First-principles data

At the r2SCAN level, the point defect O_{F} (site 4 of 6) in BCrF6In (space group P1) (16.7% O) shows a lattice parameter a of 4.704 Å, a unit-cell parameter b of 5.181 Å, a unit-cell parameter c of 5.059 Å, an average distance from the dopant site to its nearest neighbor of 1.380 Å and a change in average atomic volume of -19.14 %. At the r2SCAN level, the point defect Bi_{Pb} in F3FrPb (space group R3c) (1 in 6) shows a total spin magnetic moment of the cell of 1 μB and a largest single-site spin moment (m_max) of 0.375 μB. According to r2SCAN, the neutral point defect Vac_{Pd} in Pd2W (space group Immm) (27-atom cell, Pd-rich) has an E_form of 2.57 eV. According to r2SCAN+D3(BJ)+SOC, the point defect Si_{Al} (site 4 of 4) in Al7As8Ga (space group Amm2) (1 in 21) (remark: doubtful: it includes the strain energy of another functional's geometry) has a substitutional energy of 2.09 eV. According to HSE06, the (010) surface of La2FeGe4 (space group Amm2) (8.7 Å film) has a computed band gap E_g of 0.00 eV. According to PET-OMat-S (machine-learned potential), BaCd (space group Pmma) has a G_Hill of 13.29 GPa, a Hill Young's modulus E_H of 32.52 GPa, a Poisson's ratio (Voigt–Reuss–Hill average) of 0.223, a polycrystalline longitudinal sound velocity of 2.647 km/s, a transverse sound velocity v_t of the polycrystalline aggregate of 1.581 km/s and a θ_D from the mean sound velocity of 153.6 K. According to r2SCAN+rVV10, Be substituting for Mg in MgCd3SSe3 (space group Cm) (1 in 4) has a computed largest spacing between adjacent energy levels near the Fermi level of 1.532 eV and a computed energy gap between occupied and unoccupied states of 1.532 eV. At the PBEsol level, C3NbTa2Ti (space group R3m) shows a DOS within ~0.4 eV of E_F of 0.469 states/eV per atom. According to r2SCAN, the neutral point defect Vac_{Cs} in CsNa2SbSe4 (space group I-42m) (32-atom cell, from the pure elements) has an E_form of 4.32 eV. According to r2SCAN+rVV10, the (010) surface of CaLaCuTe3 (space group P21/m) (4.3 Å film) has an ionization potential (IP) of 5.23 eV. At the r2SCAN+rVV10 level, the point defect Si_{As} (7-fold site) in As2Ca (space group Pnma) (1 in 16) shows a computed energy gap between occupied and unoccupied states of 0.000 eV. According to PET-MAD-S 1.6 (machine-learned potential), the (11-20) surface of Ca2TeCl2 (space group P-3m1) (9.0 Å film) has a surface energy γ of 0.48 J/m^2. According to PBEsol, the neutral point defect Bi_{Br} in BiBr6CsSr (space group P312) (27-atom cell, from the pure elements) has an E_form of 3.84 eV. According to HSE06, a neutral Ni vacancy in WNi2 (space group Immm) (27-atom cell) has a DOS within ~0.4 eV of E_F of 0.433 states/eV per atom. At the PBEsol level, a neutral Sn-on-Ge antisite in La2SnGe2 (space group P4/mbm) (30-atom cell, from the pure elements) shows an E_form of 0.38 eV. According to r2SCAN+SOC, the point defect Sb_{Ge} (site 1 of 5) in C2Ge5Si6Sn (space group P1) (1 in 10) (remark: doubtful: it includes the strain energy of another functional's geometry) has a substitutional energy of 1.07 eV. According to LDA, AuBaGe (11-20) (space group P-6m2) (6.7 Å film) has a DOS within ~0.2 eV of E_F of 0.771 states/eV per atom. At the r2SCAN+rVV10 level, the point defect Zn_{Al} in AlMoN2Ta2 (space group P4/nmm) (1 in 8) shows a DOS within ~0.4 eV of E_F of 0.282 states/eV per atom. At the LDA level, In3LaSc2 (1 0 1) (space group P4/mmm) (10.3 Å film) shows a DOS within ~0.2 eV of E_F of 0.970 states/eV per atom. According to MACE-MPA-0 (machine-learned potential), GaO4Ta (space group I4_1md) has a G_Hill of 93.14 GPa, a Hill Young's modulus E_H of 240.6 GPa, an elastic tensor component C11 of 373.0 GPa, an elastic tensor component C12 of 38.76 GPa, an elastic tensor component C13 of 140.0 GPa and an elastic tensor component C33 of 364.4 GPa. At the HSE06 level, Co3Cu (1 1 0) (space group P4/mmm) (8.7 Å film) (remark: doubtful: it includes the strain energy of another functional's geometry) shows a surface energy γ of 1.59 J/m^2. According to HSE06, Pd7V5 (1 0 0) (space group C2/m) (12.2 Å film) (remark: doubtful: it includes the strain energy of another functional's geometry) has a surface energy γ of 2.09 J/m^2. According to GAM, Ge substituting for Al in Ag2AlTeSe4 (space group P1) (1 in 4) has a DOS within ~0.4 eV of E_F of 0.403 states/eV per atom. At the MACE-MPA-0 (machine-learned potential) level, Ni6SiS2 (space group I4mm) shows a frequency of the lowest Γ-point optical mode (negative values denote imaginary frequencies) of 62.64 cm-1. According to HSE06, Ag2STe (space group Cmc2_1) has a DOS within ~0.2 eV of E_F of 0.031 states/eV per atom. According to HSE06, the (111) surface of Ti6In2O (space group Fm-3m) (19.1 Å film) has a computed band gap E_g of 0.00 eV. According to OFR2, the neutral point defect Cu_{Ag} (site 2 of 4) in Ag7Cu2 (space group C2/m) (27-atom cell, Cu-rich) (remark: doubtful: it includes the strain energy of another functional's geometry) has an E_form of 0.39 eV. At the r2SCAN+SOC level, Ag4CaPd2 (space group I4/mmm) shows a DOS within ~0.4 eV of E_F of 0.313 states/eV per atom. At the r2SCAN-L level, the neutral point defect Vac_{Ti} (site 1 of 3) in Al2C2HfTi3 (space group P3m1) (32-atom cell, from the pure elements) (remark: doubtful: it includes the strain energy of another functional's geometry) shows an E_form of 5.72 eV. At the BLYP level, AlCsTe2 (1 0 0) (space group C2/c) (11.1 Å film) shows an electron affinity of 2.11 eV. According to rVV10, the neutral point defect Vac_{Hf} (next to 3 S) in Hf3SSeTe4 (space group P3m1) (36-atom cell, from the pure elements) (remark: doubtful: the cell, or its vacuum, may be too small for this result) has an E_form of 4.22 eV. According to HSE06, Al3BaH3Ra2Si3 (space group R3) has a crystallographic density D_x of 4.803 g/cc, an average nearest-neighbor distance of 2.150 Å, a lattice parameter a of 7.512 Å, a unit-cell parameter c of 16.08 Å, an average distance d_avg from Ra to the 3 nearest atoms of 2.641 Å and an average distance d_avg from Ba to the 3 nearest atoms of 2.565 Å.